We ran DFT (PBEsol) on Sc2C (No. 166) and found that its energy of formation is -0.49 eV/atom.
We ran DFT (PBEsol) on ZnPtNi2N (No. 123) and found that its volume is 11.2 Å³/atom.
When Sc2CF2 (No. 164) is calculated with WC (remark: doubtful: it includes the strain energy of another functional's geometry), the energy of formation is -2.60 eV/atom.
When InGaAl2N4 (No. 166) is calculated with r2SCAN meta-GGA, the lowest optical phonon at the zone centre (negative if imaginary) is 119.9 cm⁻¹, the mean lattice thermal conductivity at 300 K is 10.89 W/(m K), the lattice thermal conductivity across the c axis at 300 K is 11.98 W/(m K), the lattice thermal conductivity along the c axis at 300 K is 8.728 W/(m K) and the mean lattice thermal conductivity at 300 K with a single isotope of each element is 10.93 W/(m K).